First-principles data

[optB86b-vdW] In3Ga3WO12 in R3: E_form = -1.93 eV per atom
[SevenNet-0 (machine-learned potential)] farringtonite Mg3O8P2: E_form = -2.67 eV per atom; vs experimental value: formation enthalpy = -3780.7 kJ/mol, or -3.0142 eV/atom (298 K)
[r2SCAN meta-GGA] HfMn6Sn6 in P6/mmm, hexagonal (remark: doubtful: it includes the strain energy of another functional's geometry): E_form = -0.07 eV per atom
[DFT-LDA] stannite Cu2ZnGeS4 in I-42m: E_form = -0.57 eV per atom